First-principles data

an O vacancy in amorphous InGaZnO4 of low density (4.75 g/cm³), 168-atom sample no. 8
functional: HSE06 (relaxed in HSE06)
remark: a learned potential made the glass; not checked against measurements; corrected for the glass's own relaxation; a lower path may be missing
long-range migration barrier from the deepest site (charge +2): 1.56 eV